First-principles data

When PdCl2 (palladium chloride) [Pnnm] is calculated with DFT-r2SCAN, the magnetic moment is 0.00 μB per atom.